Calculated properties

Crystal; Symmetry; Functional; Remark; Result
SrCa(O2)2; C2/m, No. 12; HISS; -; "theoretical electronic band gap at the HISS level 5.80 eV; theoretical HISS minimum direct gap minus fundamental gap 0.00 eV"
Cu2InAlS4(102) slab; I-4, No. 82; DFT-r2SCAN; -; surface energy 0.6 J/m²
BaSi4O9; P-6c2; diffusion Monte Carlo on cohesion (with LDA's fixed nodes, against r²SCAN+rVV10); -; DMC correction to the cohesive energy -0.16 eV per atom
LiSm2Rh2; Immm, No. 71; the free ion's multiplets; -; 300 K effective moment of the f-block ion in the free-ion limit 1.6 μB
HfGe2O6(11-1) slab; C2/c, No. 15; DFT-r2SCAN; -; VBM depth below vacuum 8.0 eV
Tb2Rh9B6; P6/mmm, No. 191; DFT-r2SCAN; 4f moments left out; magnetic moment per atom 0.0 Bohr magnetons per atom
Ti4CoSb2; I4/mcm, No. 140; DFT-r2SCAN; -; volume 18 Å³ per atom
Lu3Mn4Ge4(011) slab; Immm, No. 71; DFT-r2SCAN; -; surface energy 1.3 J/m²
RbFeP2O7; P21/c, No. 14; r²SCAN+U; -; magnetic moment per atom 0.0 Bohr magnetons per atom
CaLa2SnN(110) slab; P4/mmm, No. 123; DFT-r2SCAN; -; surface energy 0.9 J/m²
LiIr2Si; Fm-3m, No. 225; DFT-r2SCAN; -; bulk modulus B 254 GPa
SrNiH6; R-3m; DFT-r2SCAN; -; theoretical energy band gap 2.5 eV
Al2O3; Pbcn, No. 60; diffusion Monte Carlo on cohesion (with LDA's fixed nodes, against r²SCAN); -; DMC correction to the cohesive energy -0.01 eV per atom
CuSbSe; Pmn21, No. 31; optB86b-vdW; -; magnetic moment per atom 0.0 Bohr magnetons per atom
SrTi3O7; P21/m, No. 11; DFT-HSE06; -; volume 12 Å³ per atom
spinel Y2MgS4; Fd-3m, No. 227; diffusion Monte Carlo on cohesion (with LDA's fixed nodes); -; DMC atomization energy per atom 5.329 eV per atom